Computed values

crystal & system & theory & remark & reaction threshold energy from thermochemistry at 0 K [eV] \\
\hline
gas-phase electron-impact dissociative ionization SbOBr + e⁻ → Br⁺ + SbO + 2e⁻ & - & PBE0-D3(BJ)//ωB97X-D3(BJ) & not checked against measurements & 14.67 \\
gas-phase DEA reaction TaFCl + e⁻ → TaCl⁻ + F & - & ωB97M-V//ωB97X-D3(BJ) & not checked against measurements; includes a large, rough spin-orbit shift; a ground state's spin is unsure & 5.32 \\
gas-phase dissociative ionization e⁻ + CoCp(NH3) → CoCp + NH3⁺ + 2 e⁻ & - & PBE0-D3(BJ)//ωB97X-D3(BJ) & not checked against measurements & 11.33 \\
BH⁻ + PH$_3$ channel of dissociative attachment to BH(PH$_3$) in the gas phase & - & CCSD(T)//ωB97X-D3(BJ) & not checked against measurements & 0.57 \\
gas-phase dissociative electron attachment e⁻ + Sn(vinyl)3 → Sn(vinyl)2⁻ + C2H3 & - & ωB97M-V//ωB97X-D3(BJ) & not checked against measurements & 0.83 \\
gas-phase dissociative electron attachment e⁻ + CoH(chd) → Co(chd) + H⁻ & chd: 1,3-cyclohexadiene & B2GP-PLYP-D3(BJ)//ωB97X-D3(BJ) & not checked against measurements; spin-contaminated; a ground state's spin is unsure & 2.59 \\
electron-impact cracking of MgF(OH) gas to MgF⁺ + OH + 2e⁻ & - & ωB97M-V//ωB97X-D3(BJ) & not checked against measurements & 12.42 \\
gas-phase ion-pair formation e⁻ + CrO2Me2 → CrO2Me⁻ + CH3⁺ + e⁻ & - & CCSD(T)//ωB97X-D3(BJ) & not checked against measurements; some of this molecule's thresholds have a large triples correction & 9.75 \\
gas-phase dissociative electron attachment e⁻ + Cu(NEt2) → Cu + NEt2⁻ & - & ωB97M-V//ωB97X-D3(BJ) & not checked against measurements & 1.31 \\
the gas-phase ion-pair formation e⁻ + MoO2(Me-amd) → MoO(Me-amd)⁺ + O⁻ + e⁻ & Me-amd: N,N'-dimethylacetamidinato & PBE0-D3(BJ)//ωB97X-D3(BJ) & not checked against measurements & 11.71 \\
gas-phase ion-pair formation e⁻ + Mo(cod)(CO)3 → Mo(CO)3⁻ + cod⁺ + e⁻ & cod: 1,5-cyclooctadiene & B2GP-PLYP-D3(BJ)//ωB97X-D3(BJ) & not checked against measurements & 9.76 \\
ionizing electron–GeCl$_2$(NH$_3$) collision producing GeCl$_2$ + NH$_3$⁺ + 2e in the gas phase & - & B2GP-PLYP-D3(BJ)//ωB97X-D3(BJ) & not checked against measurements & 10.90 \\
gas-phase dissociative ionization e⁻ + InMe(SH) → InMe⁺ + SH + 2 e⁻ & - & PBE0-D3(BJ)//ωB97X-D3(BJ) & not checked against measurements & 9.20 \\
the gas-phase ion-pair formation e⁻ + ZnHF → ZnH⁺ + F⁻ + e⁻ & - & r2SCAN-D4//ωB97X-D3(BJ) & not checked against measurements & 10.26 \\
the gas-phase dissociative electron attachment e⁻ + InMe(tBu) → InMe + tBu⁻ & - & ωB97M-V//ωB97X-D3(BJ) & not checked against measurements & 0.79 \\
the gas-phase dissociative ionization e⁻ + MoBr5 → MoBr4 + Br⁺ + 2 e⁻ & - & CCSD(T)//ωB97X-D3(BJ) & not checked against measurements; some of this molecule's thresholds have a large triples correction & 12.93 \\